Calculated properties

zinc blende SnC [F-43m, cubic] by MS0 → volume 16.2 Å³ per atom
cubic CdNbCu<sub>4</sub> intermetallic [F-43m, cubic] by PET-OMat-S (machine-learned potential) → volume 14.1 Å³ per atom
Cs3TaS2Po2 [Fmm2] by revM06 → volume 44.6 Å³ per atom
tetragonal Zn<sub>2</sub>TeSe [P-4m2, tetragonal] by r2SCAN+D3(BJ)-ATM → volume 25.2 Å³ per atom